{"formula": "RbH2PO3Se", "sg": "Cm", "xc": "DFT-r2SCAN", "effective electron mass at 13° to the c direction [m₀]": 0.35, "conduction-band effective mass normal to that direction [m₀]": 0.51}